DFT results

[DFT-HSE06] triclinic Au7SnRuSb7F48 (P1): calculated band gap = 2.28 eV